DFT results

| formula | symmetry | case | theory | remark | lowest optical phonon frequency at Γ (imaginary shown as negative) [1/cm] |
|---|---|---|---|---|---|
| ZrSrGe2Si2 | Imm2 | - | PET-OMAD-S (machine-learned potential) | - | 32.43 |
| WB4 (tungsten tetraboride) | Immm | +1.5% biaxial strain in the (001) plane | MACE-MPA-0 (machine-learned potential) | - | 224.5 |
| Sn2Au3Ag3 | Pm | - | SevenNet-0 (machine-learned potential) | - | 22.17 |
| Ca2SnZrO6 | Fm-3m | - | PBEsol | - | -229.8 |
| PbSnSr2O6 | P4/mmm | - | PBE | - | -113.8 |
| AlGaNAs | P3m1 | on the lattice of GaAlNP | PBEsol | doubtful: differences from other cells or methods may come from unequal k-meshes, smearings or other settings | 72.71 |
| antifluorite magnesium plumbide | - | on the lattice of Mg2Sn | PET-OMat-S (machine-learned potential) | - | 176.5 |
| ordered Cd0.5Zn0.5S0.5Se0.5 | Pmc21 | - | PBEsol | - | 35.77 |